DFT results

Q: What does r2SCAN meta-GGA give for an In atom (bonded to 6 O; to 5 O without the defect; 2.64 Å from the defect) at interstitial H (charge +1; as a hydroxyl; nearest metals Zn at 2.5 Å, Ga at 2.6 Å, In at 2.6 Å, In at 2.7 Å and In at 2.7 Å) in amorphous In-Ga-Zn oxide (In:Ga:Zn = 2:3:1) (remark: such values missed their lab check, which had only other elements; a learned potential made the glass; the sign means little, as η is near 1)?
A: The quadrupole coupling C_Q of ¹¹⁵In is -207 MHz and the field-gradient asymmetry η is 1.

Q: What does LAK on r2SCAN geometries give for an In atom (bonded to 6 O; 3.67 Å from the defect) at an O vacancy with one H 2.3 Å away (charge -1; as H on metal; the missing O was bonded to 2 In and 2 Ga; the metals nearest to the vacant site are In at 1.8 Å, Ga at 2.2 Å, In at 2.4 Å, Ga at 2.4 Å and In at 2.8 Å) in amorphous InGaZnO_x (In/Ga/Zn molar ratio 3/2/1) (remark: such values missed their lab check, which had only other elements; a learned potential made the glass; metals trap two of the electrons, and in HSE06 such forms are almost never as stable as charge +1)?
A: The quadrupole coupling C_Q of ¹¹⁵In is 120 MHz.

Task: estimate the r2SCAN meta-GGA result for an In atom (bonded to 6 O; 3.11 Å from the defect) at interstitial H (charge -1; as H on metal; nearest metals In at 1.9 Å, In at 1.9 Å, In at 2.5 Å, In at 3.1 Å and In at 3.4 Å) in a-InZnO (In:Zn = 2:1) (remark: such values missed their lab check, which had only other elements; a learned potential made the glass; the structure isn't a minimum in HSE06; usually not the lowest form at this charge; includes a lasting rearrangement of the glass).
Answer: quadrupole coupling C_Q of ¹¹⁵In 194 MHz and field-gradient asymmetry η 0.20

Task: estimate the LAK on r2SCAN geometries result for an In atom (bonded to 6 O at 2.09 to 2.40 Å) in a-InGaO (In:Ga = 2:1) (defect-free, quenched sample 3) (remark: such values missed their lab check, which had only other elements; a learned potential made the glass).
Answer: quadrupole coupling C_Q of ¹¹⁵In -178 MHz